Simulation summary

compound  space group  case  method  result
post-perovskite calcium iridate  -  Fe on the Ir site, 1/6 substitution  r2SCAN+rVV10  near-Fermi-level density of states (DOS, window half-width ≈ 0.4 eV) 0.320 states/eV per atom; spin polarisation of the electronic states near the Fermi level 15.37 %; total spin magnetic moment of the cell 2.537 Bohr magnetons; maximum local spin moment 3.875 Bohr magnetons
ordered TiPtCuIn$_{0.5}$Al$_{0.5}$  P$\bar{4}$m2, tetragonal  -  r2SCAN  near-Fermi-level density of states (DOS, window half-width ≈ 0.4 eV) 0.413 states/eV per atom
LaPtGe3  P2/m  Al substituting for Ge (site 2 of 3), 8.33% Al  r2SCAN  near-Fermi-level density of states (DOS, window half-width ≈ 0.4 eV) 0.330 states/eV per atom
CrAg$_3$Se$_4$  P$\bar{4}$3m, cubic  Cd on the Ag site, Cd doping level: 8.33%  PBEsol  near-Fermi-level density of states (DOS, window half-width ≈ 0.4 eV) 0.406 states/eV per atom; spin polarisation of the electronic states near the Fermi level 60.32 %; total spin magnetic moment of the cell 5.09 Bohr magnetons; maximum local spin moment 1.776 Bohr magnetons
Y$_5$Hf$_3$As$_8$  R$\bar{3}$m, rhombohedral  Ge on the As site (next to 3 Hf and 3 Y), 1/16 substitution  PBEsol  near-Fermi-level density of states (DOS, window half-width ≈ 0.4 eV) 0.286 states/eV per atom
WIr8  I4/mmm  Cu substituting for Ir (next to 11 Ir and 1 W), 1 in 24  HSE06  near-Fermi-level density of states (DOS, window half-width ≈ 0.4 eV) 0.575 states/eV per atom
In$_5$AlAs$_3$Sb$_3$  Amm2, orthorhombic  -  PBEsol+D3(BJ)  near-Fermi-level density of states (DOS, window half-width ≈ 0.4 eV) 0.378 states/eV per atom
Pd$_5$AuIn$_4$  P4/mmm, tetragonal  neutral Pd vacancy (next to 4 Au, 4 In and 6 Pd), 40 atoms/cell  PBEsol  near-Fermi-level density of states (DOS, window half-width ≈ 0.4 eV) 0.342 states/eV per atom